We ran DFT-LDA on a KF(110) slab (space group Pm-3m, cubic) (d_slab = 9.0 Å) (remark: doubtful: it includes the strain energy of another functional's geometry) and found that its surface formation energy is 0.45 J/m².

We ran r2SCAN+SOC on the (001) surface of MgScPt (space group Pnma) (4.1 Å film) and found that its surface formation energy is 1.12 J/m².